DFT results

compound	case	theory	remark	result
bare Mo(110)	C atom (in C5H5; bonded to H and 2 C, and to 2 Mo of the surface; one of 4 alike) of the adsorbed product of the step RuCp2 → Ru(C5H5)* + C5H5*, coverage 0.89 per nm²	r2SCAN ΔSCF on r2SCAN+rVV10 geometries	its lab check passed, but had no case like this; the product may have lower forms	C 1s BE (vs. EF, one-point calibration to experiment) 284.24 eV
amorphous SiO2 with 4.1 Si-CH3 per nm²	C atom (bonded to 3 H and Al; one of 3 alike) of intact adsorbed AlMe3, coverage 0.69 per nm²	PBEsol ΔSCF on r2SCAN+rVV10 geometries	its lab check passed, but had no case like this; one small patch, and a learned potential made the glass; at best metastable, as a reacted form is lower	C 1s core ionization energy (relative to the vacuum level of the surface with no adsorbate, calibrated using one experimental peak) 287.68 eV
bare Ir(111)	C atom (bonded to 3 H and C) of intact adsorbed BuSH, coverage 0.98 per nm²	r2SCAN ΔSCF on r2SCAN+rVV10 geometries	its lab check passed, but had no case like this	C 1s BE (vs. EF, one-point calibration to experiment) 284.22 eV
O(2×2)/Ru(0001) surface with hcp-site O at 1/4 ML coverage	C atom (in C6H14NSi; bonded to H, N and 2 C; one of 2 alike) of reacted SiH3(NiPr2) (split into C6H14NSi (on O and Ru) and 3 × H (on Ru)), θ = 0.99 nm⁻²	PBEsol ΔSCF on r2SCAN+rVV10 geometries	its lab check passed, but had no case like this; other products may be lower; the hole is probably overscreened in this small cell	C 1s BE (vs. EF, one-point calibration to experiment) 285.66 eV
clean TiN(100) slab	C atom (bonded to H and 2 C, and to Ti of the surface) of intact adsorbed CoCp(CO)2, θ = 0.86 nm⁻²	r2SCAN ΔSCF on r2SCAN+rVV10 geometries	its lab check passed, but had no case like this; partly dissociated, with a bond stretched by over 18%	C 1s BE (vs. EF, one-point calibration to experiment) 283.88 eV
hydroxyl-terminated α-Al2O3(0001) at a bridging OH coverage of 15.3 nm⁻²	C atom (bonded to 2 O and C) of intact adsorbed CF3COOH, θ = 0.73 nm⁻²	r2SCAN ΔSCF on r2SCAN+rVV10 geometries	its lab check passed, but had no case like this; partly dissociated, with a bond stretched by over 18%; less sure, as electrons probably drifted into a level that the hole pulls down	C 1s core ionization energy (relative to the vacuum level of the surface with no adsorbate, calibrated using one experimental peak) 293.61 eV
bare RuAl(110)	C atom (bonded to 2 H, N and C; one of 2 alike) of intact adsorbed HNEt2, coverage 1.00 per nm²	r2SCAN ΔSCF on r2SCAN+rVV10 geometries	its lab check passed, but had no case like this; the hole is probably overscreened in this small cell	C 1s BE (vs. EF, one-point calibration to experiment) 286.22 eV
pristine (010) facet of Pnma NiSi (smallest lattice constant b)	C atom (in C2H6ClSi; bonded to 3 H and Si; one of 2 alike) of reacted SiMe2Cl2 (split into C2H6ClSi (on Ni and Si) and Cl (on Si)), θ = 0.89 nm⁻²	RPBE ΔSCF on r2SCAN+rVV10 geometries	its lab check passed, but had no case like this; the thin slab distorts; the surface is metastable, as it has a lower form; other products may be lower	C 1s BE (vs. EF, one-point calibration to experiment) 284.17 eV
bare amorphous InGaZnO4	C atom (bonded to 2 H, C and S) of intact adsorbed EtSH, coverage 0.86 per nm²	PBEsol ΔSCF on r2SCAN+rVV10 geometries	its lab check passed, but had no case like this; one small patch, and a learned potential made the glass; at best metastable, as a reacted form is lower	C 1s core ionization energy (relative to the vacuum level of the surface with no adsorbate, calibrated using one experimental peak) 291.25 eV
clean (-111)-oriented monoclinic HfO2 surface	C atom (bonded to 3 H and C) of intact adsorbed EtOH, θ = 0.76 nm⁻²	HSE06 ΔSCF on r2SCAN+rVV10 geometries	its lab check passed, but had no case like this	C 1s core ionization energy (relative to the vacuum level of the surface with no adsorbate, calibrated using one experimental peak) 290.49 eV
bare (100)-oriented silicon surface with asymmetric dimers in a primitive (2×2) pattern	C atom (bonded to 3 H and Al) of intact adsorbed AlMeCl2, θ = 0.85 nm⁻²	HSE06 ΔSCF on r2SCAN+rVV10 geometries	its lab check passed, but had no case like this; at best metastable, as a reacted form is lower	C 1s core ionization energy (relative to the vacuum level of the surface with no adsorbate, calibrated using one experimental peak) 289.09 eV
gaseous fluoromethane (CH3F)	C atom (bonded to 3 H and F), isolated molecule	RPBE ΔSCF on r2SCAN+rVV10 geometries	-	C 1s XPS binding energy on the vacuum scale with single-line experimental calibration 293.50 eV; C 1s chemical shift referenced to the carbon atom bonded to 4 H in the free CH4 molecule 2.66 eV
gaseous 1,3-cyclohexadiene (chd)	C atom (bonded to H and 2 C; C-C 1.34 to 1.50 Å; one of 2 alike), free molecule	r2SCAN ΔSCF on r2SCAN+rVV10 geometries	-	C 1s XPS binding energy on the vacuum scale with single-line experimental calibration 289.94 eV; C 1s chemical shift referenced to the carbon atom bonded to 4 H in the free CH4 molecule -0.90 eV; C 1s CLS in the initial-state approximation, relative to C bonded to 4 H in an isolated CH4 molecule 0.59 eV; C 1s core-level shift minus its initial-state part, relative to C bonded to 4 H in gas-phase CH4 -1.49 eV
TiSi2(001) (Strukturbericht C54, clean surface)	C atom (in C2H6N; bonded to 3 H and N; one of 2 alike) of reacted Ta(NMe2)5 (split into C8H24N4Ta (on Si and Ti) and C2H6N (on Ti)), θ = 0.64 nm⁻²	r2SCAN ΔSCF on r2SCAN+rVV10 geometries	its lab check passed, but had no case like this; the thin slab distorts; the surface is metastable, as it has a lower form; other products may be lower	C 1s BE (vs. EF, one-point calibration to experiment) 285.48 eV
clean (0001) surface of cobalt	C atom (in C6H6N; bonded to H and 2 C; one of 2 alike) of the adsorbed product of the step aniline → NHPh* + H* (aniline dissociates at a bond to H), θ = 1.19 nm⁻²	r2SCAN ΔSCF on r2SCAN+rVV10 geometries	its lab check passed, but had no case like this; the product may have lower forms	C 1s BE (vs. EF, one-point calibration to experiment) 284.67 eV
gaseous carbon dioxide (CO2)	C atom (bonded to 2 O), free molecule	r2SCAN ΔSCF on r2SCAN+rVV10 geometries	-	C 1s XPS binding energy on the vacuum scale with single-line experimental calibration 297.63 eV; C 1s chemical shift referenced to the carbon atom bonded to 4 H in the free CH4 molecule 6.79 eV; C 1s CLS in the initial-state approximation, relative to C bonded to 4 H in an isolated CH4 molecule 5.68 eV; C 1s core-level shift minus its initial-state part, relative to C bonded to 4 H in gas-phase CH4 1.11 eV
bare CoSi2(111), ending in a Si-Co-Si trilayer	C atom (bonded to O and Mo, and to Co of the surface) of intact adsorbed Mo(CO)6, coverage 0.91 per nm²	RPBE ΔSCF on r2SCAN+rVV10 geometries	its lab check passed, but had no case like this; at best metastable, as a reacted form is lower	C 1s BE (vs. EF, one-point calibration to experiment) 285.07 eV
pristine β-Si3N4(0001)	C atom (in C5H7O2; bonded to H and 2 C, and to Si of the surface) of reacted acetylacetone (enol) (split into C5H7O2 (on N and Si) and H (on N)), θ = 0.67 nm⁻²	PBEsol ΔSCF on r2SCAN+rVV10 geometries	its lab check passed, but had no case like this; the surface is metastable, as it has a lower form; other products may be lower	C 1s core ionization energy (relative to the vacuum level of the surface with no adsorbate, calibrated using one experimental peak) 289.98 eV
bare Rh(111)	C atom (in C2H5; bonded to 2 H and C, and to 2 Rh of the surface; one of 2 alike) of reacted GaEt3 (split into C2H5Ga (on Rh) and 2 × C2H5 (on Rh)), coverage 1.01 per nm²	RPBE ΔSCF on r2SCAN+rVV10 geometries	its lab check passed, but had no case like this; other products may be lower	C 1s BE (vs. EF, one-point calibration to experiment) 283.94 eV